Computed values

formula; symmetry; case; theory; remark; ρph along the a axis at 295 K [uOhm cm]; b-axis phonon-limited resistivity at 295 K [uOhm cm]; electrical resistivity due to phonon scattering at 295 K, current along c [uOhm cm]; phonon-limited ρ (295 K, from direction-averaged σ) [uOhm cm]; phonon-limited electron mean free path at 295 K, calculated as ρλ divided by the phonon-limited resistivity [nm]
K; #63; c > b > a; PBEsol + Boltzmann transport with electron-phonon scattering; in the main functional it relaxed into a higher symmetry; 5.27; 5.27; 5.30; 5.28; 41.3